| Crystal | Space group | Functional | Theoretical energy band gap [eV] | experimental value |
|---|---|---|---|---|
| Cu2WSe4 | P-42m | r²SCAN+rVV10 | 1.1 | - |
| AgNbO3 | R-3 | HSE | 3.9 | AgNbO3 (phase not stated): band gap 2.8 eV (approximate) |
| Hf2Zr2C3Cl2 | P-3m1 | r²SCAN+rVV10 | 0.0 | - |
| KLi2SbS4 | I-42m | DD-r²SCANH with spin-orbit coupling | 4.2 | - |
| ScGaN2 | P3m1 | HSE | 3.8 | - |
| Cs2Cd3As3 | P4/nmm | r²SCAN | 0.0 | - |
| Li5AuN2 | C2/m | HSE | 1.0 | - |
| BaThO3 | P4/mbm | HSE | 5.0 | - |
| CdAlSbTe | Pmn21 | DD-r²SCANH with spin-orbit coupling | 1.8 | - |
| Sr3Ga2N4 | Pnna | DD-RSH-CAM with spin-orbit coupling | 3.2 | - |
| ScTi2AlC | P4/mmm | r²SCAN+rVV10 | 0.0 | - |
| LiLaW2O8 | P1 | HSE | 5.7 | - |